The reaction Si-C + HCl → Si-Cl + H-C of one molecule with one Si-C bond in hydrogenated amorphous silicon carbonitride (SiCN:H) with 39% H (modelled as Si36N22C28H54) (at one 1.92 Å bond picked for a low transition state, with the attacked Si bonded to 2 N and 2 C, and the leaving C to 1 H and 3 Si at angles of 93°, 102° and 146° to the bond, with the molecule beside it, before it reacts) was studied in r2SCAN+rVV10 (remark: the glass is a bond-switching model), where its attacked-Si Bader charge equals 2.87 e, its Bader charge q(C) of the leaving atom equals -2.12 e, its QTAIM charge of the molecule's Cl atom equals -0.31 e and its net Bader charge on the transferring H equals 0.30 e. The reaction Si-CH3 + HF → Si-F + CH4 of one molecule with one Si-CH3 bond in organosilicate glass (SiCOH) in porous form (methyl:Si = 2:3, cell formula Si27C18O45H54) (transition state for one representative 1.84 Å Si–C bond, attacked Si coordinated by 3 O and 1 C, leaving C by 3 H and 1 Si at 111°, 111° and 111° to that bond) was studied in r2SCAN+rVV10 (remark: the glass is a bond-switching model), where its attacked-Si Bader charge equals 3.20 e, its Bader charge q(C) of the leaving atom equals -0.70 e, its QTAIM charge of the molecule's F atom equals -0.80 e and its net Bader charge on the transferring H equals 0.43 e.